First-principles data

GGA-PBE predicts that intermetallic ZrMg in #123 (using the PdMg cell parameters) has a density of electronic states g(E) within roughly 0.2 eV on either side of the Fermi level of 0.556 states/eV per atom and a mean Fermi speed of 4.164 10⁵ m/s.
GGA-PBE predicts that intermetallic RhPd in #123 (uniaxially strained by -2.4% along [110]) has a density of electronic states g(E) within roughly 0.2 eV on either side of the Fermi level of 1.940 states/eV per atom, a mean Fermi speed of 3.309 10⁵ m/s, a total energy per atom referenced to zero strain of 5.135 meV atom⁻¹ and a uniaxial stress σ (positive in tension) of -4.175 GPa.